DFT results

beta-Si3N4, magnesium-on-silicon substitution by r²SCAN with HSE06 band edges (remark: further charges may be stable) → number of unpaired spins in charge state 0 2, number of unpaired spins in charge state -1 1, number of unpaired spins in charge state -2 0.00